formula	symmetry	theory	magnetic moment [μB per atom]
SbAs3O6	P213	hybrid DFT (HSE06)	0.0
In2Rb2TeS3	#42	r2SCAN+rVV10	0.0